ordered CoAsTe$_{0.75}$Se$_{0.25}$ (space group R3) was studied in PBEsol (remark: doubtful), where its hole mass (harmonic mean over directions) equals 0.335 m_e.
Within LDA, BaGe$_3$Te$_4$ (space group Pm) (ε$_{biax}$ = +1.5% in the (100) plane, all other strains zero) is found to have a hole mass (harmonic mean over directions) of 0.760 m_e.
Within HSE06+D3, C$_4$H$_2$N$_4$S$_4$ (space group C2/c) (at 1.5 GPa) (remark: doubtful) is found to have a hole mass (harmonic mean over directions) of 3.818 m_e.
CClN (space group I4mm) (at 1.5 GPa) was studied in LDA (remark: doubtful), where its hole mass (harmonic mean over directions) equals 1.416 m_e.
Within TASK, Ba$_3$SiN$_3$ (space group R$\bar{3}$) (remark: doubtful) is found to have a hole mass (harmonic mean over directions) of 1.248 m_e.
Within AK13, CsKInBi (space group R3m) is found to have a hole mass (harmonic mean over directions) of 1.158 m_e.
Within TM, ordered Ba$_{0.5}$Sr$_{0.5}$AuSH (space group P4mm) is found to have a hole mass (harmonic mean over directions) of 0.896 m_e.
Lu$_2$SSe$_2$ (space group C2) was studied in PBEsol+D3(BJ), where its hole mass (harmonic mean over directions) equals 0.336 m_e.
Within r2SCAN, ordered Mg$_{0.5}$Hg$_{0.5}$GeAs$_2$ (space group I$\bar{4}$) is found to have a hole mass (harmonic mean over directions) of 0.078 m_e, a shear modulus (Hill average) of 30.32 GPa, a Young's modulus (Hill average) of 78.08 GPa, an elastic constant C11 of 91.24 GPa and an elastic constant C12 of 47.44 GPa.
Within rev-vdW-DF2, SnO (space group I4/m) (-2.4% biaxial strain in the (100) plane) is found to have a hole mass (harmonic mean over directions) of 0.867 m_e, an energy relative to the unstrained cell of 4.484 meV/atom and a mean in-plane stress, positive in tension of -1.274 GPa.
Within r2SCAN+D3(BJ), C4O2Se4 (space group P21/c) (+1.5% biaxial strain in the (010) plane) is found to have a hole mass (harmonic mean over directions) of 3.274 m_e, an energy relative to the unstrained cell of 0.987 meV/atom and a mean in-plane stress, positive in tension of 0.521 GPa.
ordered TlAlSe$_{1.5}$S$_{0.5}$ (space group Pm) was studied in mBEEF, where its hole mass (harmonic mean over directions) equals 0.950 m_e and its median energy of the optical transitions equals 5.634 eV.